{"formula": "zinc-blende GaP", "sg": "F-43m", "case": "N on P's site next to interstitial H, in its lowest form at each charge", "xc": "DFT-HSE06", "remark": "not checked against measurements", "relaxation volume (charge -1, Fermi level at the valence band top) [Å³]": -19.4, "relaxation volume (charge -1, Fermi level at the conduction band bottom) [Å³]": -16.2, "slope of the formation energy with tensile biaxial strain in the (001) plane (charge -1, Fermi level at the valence band top, minimum over orientations) [meV/%]": 119, "slope of the formation energy with tensile biaxial strain in the (001) plane (charge -1, Fermi level at the valence band top, maximum over orientations) [meV/%]": 126, "slope of the formation energy with tensile strain under uniaxial stress along [110] (charge -1, Fermi level at the valence band top, minimum over orientations) [meV/%]": 52, "slope of the formation energy with tensile strain under uniaxial stress along [110] (charge -1, Fermi level at the valence band top, maximum over orientations) [meV/%]": 71}
{"formula": "SiOCH model surface of methylated a-SiO2 (2.8 Si-CH3/nm², 1.4 OH/nm²)", "case": "reaction Ru(tmm)(CO)3 → Ru(tmm)(CO)2* + CO (Ru(tmm)(CO)3 = tricarbonyl(trimethylenemethane)ruthenium) at a full inhibitor layer of (dimethylamino)dimethyl(octyl)silane (bound by SiMe2(nOct)(NMe2) + H* → SiC10H23* + C2H7N; 0.7 per nm²), 1.45 nm² cell", "xc": "r²SCAN+rVV10", "remark": "not checked against measurements; one patch of a glass that a learned potential made; the slab may have a lower form", "transition-state energy (relative to the separated reactants) [eV]": 1.43, "activation barrier (from the adsorbed state) [eV]": 1.96, "shift of the transition-state energy by the inhibitor (inhibited less uninhibited surface, each at its best site) [eV]": 0.23, "reaction energy (from the separated reactants to the adsorbed products) [eV]": 1.11, "reaction energy (from the separated reactants to the separated products) [eV]": 1.33}
{"formula": "interstitial H near the interface of SiO2 on the polar faces of 4H-SiC (model 3)", "case": "5.0 Å into the 4H-SiC from interface 1, the Si face, (0001), of 4H-SiC against SiO2, bonded to 1 C + 1 Si at charge +1, bonded to 4 Si at charge -1", "xc": "DFT-r2SCAN", "remark": "one site in one model; its depth differs with its charge; the same calculation in HSE06 missed its lab check", "transition level above valence band of 4H-SiC (+1/-1) [eV]": 1.45}
{"formula": "an O vacancy near the interface of amorphous Al2O3 on amorphous In3GaZn2O8", "case": "6.6 Å into the amorphous In3GaZn2O8 from interface 2, total charge 0, reaction: the O vacancy + H2 → 2 H on its cations", "xc": "HISS", "remark": "one path at one site in one model; the H2 is bound to the site; an end point may not be fully relaxed; may include a change elsewhere in the stack; more than one step, with one saddle converged; not checked against measurements", "energy of the transition state relative to the neutral site alone and H2 in the gas [eV]": 2.73}
{"formula": "ordered Sc0.125Al0.875N", "sg": "Cm, #8", "case": "point defect Be_{Al}, an ordered alloy, on the 2a site with 4 N neighbours at a mean 1.91 Å", "xc": "DD-RSH-CAM", "remark": "this method missed its lab check", "transition level above valence band (0/-1) [eV]": 2.06, "transition level below conduction band (0/-1) [eV]": 3.95}
{"formula": "a-InZnO (In:Zn = 1:5)", "case": "O atom (bonded to 1 In and 3 Zn at 1.94 to 2.19 Å), defect-free, quenched sample 2", "xc": "r²SCAN with semicore states", "remark": "such values missed their lab check; a learned potential made the glass", "quadrupole coupling C_Q of ¹⁷O [MHz]": -3.20}
{"formula": "cleavage of free SnF(OH)⁺ into SnF and OH with the charge remaining on SnF", "xc": "ωB97M-V//ωB97X-D3(BJ)", "remark": "not checked against measurements", "dissociation energy at 0 K [eV]": 1.10}
{"formula": "amorphous In-Ga-Zn oxide (In:Ga:Zn = 3:1:2)", "case": "In atom (bonded to 6 O; 3.84 Å from the defect) at an O vacancy (charge +2; the missing O was bonded to 1 In, 1 Ga and 2 Zn; nearest metals Ga at 1.9 Å, In at 2.4 Å, Zn at 2.4 Å, Zn at 2.9 Å and Zn at 3.0 Å)", "xc": "DFT-r2SCAN", "remark": "not checked against measurements; a learned potential made the glass; includes a lasting rearrangement of the glass; without the cell's charged background, about 0.2 eV higher per unit of positive charge; with the core hole its sign may differ", "initial-state In 1s binding-energy shift (relative to its element's mean in the defect-free film) [eV]": -0.23, "initial-state In 1s binding-energy shift (relative to the same atom without the defect) [eV]": -0.16}
{"formula": "Ti(cyclo[CCHCHCHCH])(N(CH3)2)3 adsorbed on Al-terminated Al3Ti(110)", "xc": "RPBE//rev-vdW-DF2", "remark": "the same calculation in rev-vdW-DF2 missed its lab check", "formation energy (against Ti(s), CH4(g), NH3(g) and H2(g)) [eV]": 12.88}
{"formula": "N in place of one Si atom 3.3 Å below the Ni/Si-terminated NiSi(010) surface", "case": "axes b < a < c", "xc": "BEEF-vdW on rescaled rev-vdW-DF2 geometries", "remark": "the same calculation in rev-vdW-DF2 missed its lab check on pure metals", "substitution energy (N taken from gaseous NH3 minus 3/2 H2, Si returned to solid Si) [eV]": 3.65, "segregation energy (from the like site 5.0 Å deep, negative if this site is favored) [eV]": -0.05}
{"formula": "amorphous Ga-Zn oxide (Ga:Zn = 2:1)", "case": "Ga atom (bonded to 4 O; 3.80 Å from the defect) at an O vacancy holding one H (charge -1; as H on metal; the missing O was bonded to 2 Ga and 1 Zn; nearest metals Ga at 1.4 Å, Zn at 1.5 Å, Ga at 2.1 Å, Zn at 3.1 Å and Ga at 3.3 Å)", "xc": "HSE06 on r²SCAN geometries", "remark": "such values missed their lab check; a learned potential made the glass; metals trap two of the electrons, and in HSE06 such forms are almost never as stable as charge +1", "quadrupole coupling C_Q of ⁷¹Ga [MHz]": -8.8}
{"formula": "gas-phase reaction AlMe2(NHtBu) → AlMe2(NH2) + Me2C=CH2", "xc": "PBE0-D3(BJ)", "magnitude of the transition state's imaginary frequency [cm-1]": 1176, "C-H distance in the transition state (breaking bond) [Å]": 1.676, "N-C distance in the transition state (breaking bond) [Å]": 1.575, "N-H distance in the transition state (forming bond) [Å]": 1.150}
{"formula": "amorphous Si3N4 with 4.3 NH2 and 4.3 NH per nm²", "case": "TiI4 adsorbed, 1.16 nm² cell", "xc": "HSE06-D3(BJ)//r²SCAN+rVV10", "remark": "not checked against measurements; one patch of a glass that a learned potential made; the slab has a lower form", "molecular adsorption energy (negative if bound) [eV]": -1.85}
{"formula": "COS on unpassivated C54-TiSi2(001)", "case": "coverage 0.64 per nm², intact", "xc": "r²SCAN+rVV10", "remark": "partly dissociated, with a bond stretched by over 18%; the thin slab distorts; the surface is metastable, as it has a lower form", "shortest bond from adsorbate S to surface Ti [Å]": 2.53, "shortest bond from adsorbate S to surface Si [Å]": 2.24, "shortest bond from adsorbate C to surface Ti [Å]": 2.20, "shortest bond from adsorbate O to surface Ti [Å]": 1.98, "shortest bond from adsorbate C to surface Si [Å]": 1.87, "largest change in S-C bond length on adsorption [Å]": 0.318}
{"formula": "CH3CHI adsorbed on Ru(0001)", "xc": "rev-vdW-DF2", "shortest bond from adsorbate C to surface Ru [Å]": 2.42, "shortest bond from adsorbate H to surface Ru [Å]": 1.93, "shortest bond from adsorbate I to surface Ru [Å]": 2.72, "longest C-H bond length within the adsorbate [Å]": 1.22, "C-C bond length within the adsorbate [Å]": 1.40, "C-I bond length within the adsorbate [Å]": 2.10}
{"formula": "low-density amorphous structure of InGaZnO4 at 5.53 grams per cubic centimetre", "case": "In atom (bonded to 6 O; 3.49 Å from the defect) at interstitial H (charge -1; as H on metal; nearest metals Zn at 1.6 Å, Ga at 2.0 Å, Zn at 3.0 Å, Zn at 3.1 Å and In at 3.2 Å)", "xc": "DFT-r2SCAN", "remark": "such values missed their lab check, which had only other elements; a learned potential made the glass; usually not the lowest form at this charge", "quadrupole coupling C_Q of ¹¹⁵In [MHz]": 225, "field-gradient asymmetry η": 0.89}